Simulation summary

With r²SCAN+rVV10, we obtain for the band of the O-H stretch of OH bonded to Si (2 modes per cell) at the reacting site before the step O-H* + HfCp(NMe2)3 → O-Hf(C5H5)(NMe2)2* + HNMe2 on hydroxylated (101) face of α-cristobalite SiO2 with 4.9 OH nm⁻² present as single silanols (cell area 1.6 nm²) a mean length of the bonds involved in the stretch of 0.964 Å and a longitudinal Cartesian force constant between the bonded atoms of 48.9 eV/Å².

With rev-vdW-DF2, we obtain for the band of the symmetric Si-Cl stretch of Cl bonded to Si (mixed with the symmetric Ge-Si stretch of Si bonded to two Cl and two Ge; one mode per cell) at the reacting site after the step SiCl2(g) → SiCl2* (at the two atoms of one dimer (bare Ge and bare Ge)) on Si(001)-2×1 with all other surface sites capped by H (cell area 2.4 nm²) (remark: the product may have lower forms) a mean length of the bonds involved in the stretch of 2.069 Å.